the aqueous half-reaction [Ce(OH)4(H2O)2] + H⁺ + e⁻ ⇌ [Ce(OH)3(H2O)3] was studied in LC-ωPBE-D3(BJ)/SMD//B3LYP-D4 with no outer waters (remark: the same calculation in ωB97M-V/SMD missed its lab check; the method's mean absolute error on like measurements is 0.44 V), where its standard electrode potential relative to the standard hydrogen electrode (SHE) equals 1.29 V.

Within ωB97M-V/SMD//B3LYP-D4 with no outer waters, the aqueous half-reaction [VO(OH)3] + H2O + H⁺ + e⁻ ⇌ [VO(OH)2(H2O)2] (remark: this method missed its lab check; the method's mean absolute error on like measurements is 0.49 V) is found to have a standard electrode potential relative to the standard hydrogen electrode (SHE) of 0.53 V.

the aqueous half-reaction [Fe(CN)(H2O)5]²⁺ + e⁻ ⇌ [Fe(CN)(H2O)5]⁺ (ligand, in any protonation state: cyanide) was studied in ωB97M-V/C-PCM//B3LYP-D4 with no outer waters and a literature proton hydration energy (remark: the same calculation in ωB97M-V/SMD missed its lab check), where its standard electrode potential relative to the standard hydrogen electrode (SHE) equals 2.20 V.

the aqueous-phase cathodic half-reaction [VOF2(HF)(H2O)2]⁺ + H⁺ + e⁻ → [VF3(H2O)3]⁺ was studied in ωB97M-V/C-PCM//B3LYP-D4 with no outer waters (remark: the same calculation in ωB97M-V/SMD missed its lab check), where its standard electrode potential relative to the standard hydrogen electrode (SHE) equals 1.64 V.

the aqueous half-reaction [MoO2Cl(OH)(H2O)2] + H⁺ + e⁻ ⇌ [MoOCl(OH)2(H2O)2] was studied in PBE0-D3(BJ)/SMD//B3LYP-D4 with 12 explicit outer waters (remark: the method's mean absolute error on like measurements is 0.19 V), where its standard electrode potential relative to the standard hydrogen electrode (SHE) equals 0.21 V.

the aqueous half-reaction [Cu(C2H3N3)(H2O)5]²⁺ + e⁻ ⇌ [Cu(C2H3N3)(H2O)2]⁺ + 3 H2O (ligand, in any protonation state: 1,2,4-triazole) was studied in ωB97M-V/C-PCM//B3LYP-D4 with no outer waters and a literature proton hydration energy (remark: the same calculation in ωB97M-V/SMD missed its lab check), where its standard electrode potential relative to the standard hydrogen electrode (SHE) equals 0.88 V.

Within PBE0-D3(BJ)/SMD//B3LYP-D4 with 12 explicit outer waters, the aqueous-phase cathodic half-reaction [VOCl2(H2O)3]⁺ + H⁺ + e⁻ → [VCl2(OH)(H2O)3]⁺ (remark: the method's mean absolute error on like measurements is 0.19 V) is found to have a standard electrode potential relative to the standard hydrogen electrode (SHE) of 1.20 V.

Within r2SCAN-D4/SMD//B3LYP-D4 with 12 explicit outer waters, the aqueous half-reaction [RuO2(OH)(H2O)2]⁺ + H2O + 2 H⁺ + 2 e⁻ ⇌ [Ru(OH)3(H2O)3]⁺ (remark: the method's mean absolute error on like measurements is 0.30 V; a closed shell was kept, though an open one is lower) is found to have a standard electrode potential relative to the standard hydrogen electrode (SHE) of 0.96 V.

Within PBE0-D3(BJ)/SMD//B3LYP-D4 with no outer waters and a literature proton hydration energy, the aqueous half-reaction [MoO3(OH)]⁻ + 2 H2O + e⁻ ⇌ [MoO(OH)5]²⁻ (remark: the same calculation in ωB97M-V/SMD missed its lab check; the method's mean absolute error on like measurements is 0.38 V) is found to have a standard electrode potential relative to the standard hydrogen electrode (SHE) of -1.78 V.

the aqueous half-reaction [SnCl2(OH)2(H2O)2] + 2 H⁺ + 2 e⁻ ⇌ [SnCl2(H2O)2] + 2 H2O was studied in LC-ωPBE-D3(BJ)/SMD//B3LYP-D4 with no outer waters (remark: the same calculation in ωB97M-V/SMD missed its lab check; the method's mean absolute error on like measurements is 0.44 V), where its standard electrode potential relative to the standard hydrogen electrode (SHE) equals 0.34 V.

the aqueous half-reaction [VO2Cl(OH)]⁻ + H2O + H⁺ + e⁻ ⇌ [VOCl(OH)2(H2O)]⁻ was studied in r2SCAN-D4/SMD//B3LYP-D4 with 12 explicit outer waters (remark: the method's mean absolute error on like measurements is 0.30 V), where its standard electrode potential relative to the standard hydrogen electrode (SHE) equals 0.14 V.

Within ωB97M-V/C-PCM//B3LYP-D4 with no outer waters, the aqueous [Ge(OH)5]⁻/[Ge(OH)3]⁻ redox couple (reduction consumes 2 H⁺ and 2 e⁻ and releases 2 H2O) (remark: the same calculation in ωB97M-V/SMD missed its lab check) is found to have a standard electrode potential relative to the standard hydrogen electrode (SHE) of -0.15 V.

Within PBE0-D3(BJ)/SMD//B3LYP-D4 with no outer waters and a literature proton hydration energy, the aqueous half-reaction [MoOF(OH)3]⁻ + H2O + e⁻ ⇌ [MoF(OH)5]²⁻ (remark: the same calculation in ωB97M-V/SMD missed its lab check; the method's mean absolute error on like measurements is 0.38 V) is found to have a standard electrode potential relative to the standard hydrogen electrode (SHE) of -1.65 V.

Within ωB97M-V/SMD//B3LYP-D4 with 12 explicit outer waters, the aqueous half-reaction [CrO2F3]⁻ + H2O + 3 H⁺ + 3 e⁻ ⇌ [CrF3(OH)(H2O)2]⁻ (remark: the method's mean absolute error on like measurements is 0.19 V) is found to have a standard electrode potential relative to the standard hydrogen electrode (SHE) of 1.99 V.

Within LC-ωPBE-D3(BJ)/SMD//B3LYP-D4 with no outer waters and a literature proton hydration energy, the aqueous half-reaction [MoF4(H2O)2] + e⁻ ⇌ [MoF4(H2O)2]⁻ (remark: the same calculation in ωB97M-V/SMD missed its lab check; the method's mean absolute error on like measurements is 0.44 V; a structure keeps a stray imaginary mode) is found to have a standard electrode potential relative to the standard hydrogen electrode (SHE) of -0.29 V.

Within ωB97M-V/SMD//B3LYP-D4 with no outer waters, the aqueous half-reaction [Fe(OH)2(H2O)4]⁺ + H⁺ + e⁻ ⇌ [Fe(OH)(H2O)5]⁺ (remark: this method missed its lab check; the method's mean absolute error on like measurements is 0.49 V) is found to have a standard electrode potential relative to the standard hydrogen electrode (SHE) of 1.05 V.

Within LC-ωPBE-D3(BJ)/SMD//B3LYP-D4 with no outer waters and a literature proton hydration energy, the aqueous half-reaction [RuF4(H2O)2] + e⁻ ⇌ [RuF4(H2O)2]⁻ (remark: the same calculation in ωB97M-V/SMD missed its lab check; the method's mean absolute error on like measurements is 0.44 V) is found to have a standard electrode potential relative to the standard hydrogen electrode (SHE) of 0.65 V.

the aqueous half-reaction [SnCl(OH)3(H2O)2] + 2 H⁺ + 2 e⁻ ⇌ [SnCl(OH)(H2O)2] + 2 H2O was studied in PBE0-D3(BJ)/SMD//B3LYP-D4 with 12 explicit outer waters (remark: the method's mean absolute error on like measurements is 0.19 V), where its standard electrode potential relative to the standard hydrogen electrode (SHE) equals 0.18 V.

the aqueous half-reaction [Ru(C2H3N3)(H2O)5]³⁺ + e⁻ ⇌ [Ru(C2H3N3)(H2O)5]²⁺ (ligand, in any protonation state: 1,2,4-triazole) was studied in ωB97M-V/SMD//B3LYP-D4 with 12 explicit outer waters (remark: the method's mean absolute error on like measurements is 0.19 V), where its standard electrode potential relative to the standard hydrogen electrode (SHE) equals 0.37 V.

the aqueous half-reaction [MoF(OH)3(H2O)2] + H⁺ + e⁻ ⇌ [MoF(OH)2(H2O)3] was studied in PBE0-D3(BJ)/SMD//B3LYP-D4 with no outer waters (remark: the same calculation in ωB97M-V/SMD missed its lab check; the method's mean absolute error on like measurements is 0.38 V), where its standard electrode potential relative to the standard hydrogen electrode (SHE) equals -0.37 V.

Within r2SCAN-D4/SMD//B3LYP-D4 with 12 explicit outer waters, the aqueous half-reaction [Pt(OH)2(H2O)4]²⁺ + 2 e⁻ ⇌ [Pt(OH)2(H2O)2] + 2 H2O (remark: the method's mean absolute error on like measurements is 0.30 V) is found to have a standard electrode potential relative to the standard hydrogen electrode (SHE) of 0.63 V.

Within ωB97M-V/SMD//B3LYP-D4 with no outer waters, the aqueous half-reaction [Mo(OH)4(H2O)2] + H⁺ + e⁻ ⇌ [Mo(OH)3(H2O)3] (remark: this method missed its lab check; the method's mean absolute error on like measurements is 0.49 V) is found to have a standard electrode potential relative to the standard hydrogen electrode (SHE) of -0.39 V.

Within LC-ωPBE-D3(BJ)/SMD//B3LYP-D4 with no outer waters, the aqueous half-reaction [Pt(OH)4(H2O)2] + 2 H⁺ + 2 e⁻ ⇌ [Pt(OH)2(H2O)2] + 2 H2O (remark: the same calculation in ωB97M-V/SMD missed its lab check; the method's mean absolute error on like measurements is 0.44 V) is found to have a standard electrode potential relative to the standard hydrogen electrode (SHE) of 1.03 V.

Within r2SCAN-D4/SMD//B3LYP-D4 with no outer waters and a literature proton hydration energy, the aqueous half-reaction [Ru(HO2)(H2O)5]³⁺ + e⁻ ⇌ [Ru(HO2)(H2O)5]²⁺ (ligand, in any protonation state: peroxide) (remark: the same calculation in ωB97M-V/SMD missed its lab check; the method's mean absolute error on like measurements is 0.26 V; a structure keeps a stray imaginary mode; a ligand is largely a radical, so the oxidation state is only formal) is found to have a standard electrode potential relative to the standard hydrogen electrode (SHE) of 1.63 V.

Within r2SCAN-D4/SMD//B3LYP-D4 with 12 explicit outer waters, the aqueous half-reaction [Co(H2O2)(O2)(H2O)4]⁺ + e⁻ ⇌ [Co(HO2)2(H2O)3] + H2O (ligand, in any protonation state: peroxide) (remark: the method's mean absolute error on like measurements is 0.30 V; a ligand is largely a radical, so the oxidation state is only formal) is found to have a standard electrode potential relative to the standard hydrogen electrode (SHE) of 0.61 V.

the aqueous half-reaction [Co(OH)(H2O)5]²⁺ + H⁺ + e⁻ ⇌ [Co(H2O)6]²⁺ was studied in ωB97M-V/SMD//B3LYP-D4 with 12 explicit outer waters (remark: the method's mean absolute error on like measurements is 0.19 V), where its standard electrode potential relative to the standard hydrogen electrode (SHE) equals 1.92 V.

Within ωB97M-V/SMD//B3LYP-D4 with 12 explicit outer waters plus a DLPNO-CCSD(T) correction found without them, the aqueous half-reaction [SnCl4(OH)2]²⁻ + 2 H⁺ + 2 e⁻ ⇌ [SnCl4]²⁻ + 2 H2O (remark: the method's mean absolute error on like measurements is 0.09 V; a species may have a lower form) is found to have a standard electrode potential relative to the standard hydrogen electrode (SHE) of 0.22 V.

the aqueous half-reaction [Cu(C4H4NO2)(H2O)4]⁺ + e⁻ ⇌ [Cu(C4H4NO2)(H2O)] + 3 H2O (ligand, in any protonation state: succinimidate) was studied in PBE0-D3(BJ)/SMD//B3LYP-D4 with no outer waters and a literature proton hydration energy (remark: the same calculation in ωB97M-V/SMD missed its lab check; the method's mean absolute error on like measurements is 0.38 V), where its standard electrode potential relative to the standard hydrogen electrode (SHE) equals 0.42 V.

the aqueous half-reaction [Ir(NH3)2(H2O)4]⁴⁺ + e⁻ ⇌ [Ir(NH3)2(H2O)4]³⁺ was studied in LC-ωPBE-D3(BJ)/SMD//B3LYP-D4 with no outer waters and a literature proton hydration energy (remark: the same calculation in ωB97M-V/SMD missed its lab check; the method's mean absolute error on like measurements is 0.44 V), where its standard electrode potential relative to the standard hydrogen electrode (SHE) equals 2.98 V.

the aqueous half-reaction [MoOF5]⁻ + H⁺ + e⁻ ⇌ [MoF5(OH)]⁻ was studied in PBE0-D3(BJ)/SMD//B3LYP-D4 with no outer waters (remark: the same calculation in ωB97M-V/SMD missed its lab check; the method's mean absolute error on like measurements is 0.38 V), where its standard electrode potential relative to the standard hydrogen electrode (SHE) equals 0.15 V.

the aqueous half-reaction [RuO3(OH)(H2O)]⁻ + H2O + 2 H⁺ + 2 e⁻ ⇌ [Ru(OH)5(H2O)]⁻ was studied in LC-ωPBE-D3(BJ)/SMD//B3LYP-D4 with no outer waters (remark: the same calculation in ωB97M-V/SMD missed its lab check; the method's mean absolute error on like measurements is 0.44 V), where its standard electrode potential relative to the standard hydrogen electrode (SHE) equals 1.11 V.

the aqueous half-reaction [SnCl4(H2O)2] + 2 e⁻ ⇌ [SnCl4]²⁻ + 2 H2O was studied in LC-ωPBE-D3(BJ)/SMD//B3LYP-D4 with no outer waters and a literature proton hydration energy (remark: the same calculation in ωB97M-V/SMD missed its lab check; the method's mean absolute error on like measurements is 0.44 V), where its standard electrode potential relative to the standard hydrogen electrode (SHE) equals -0.02 V.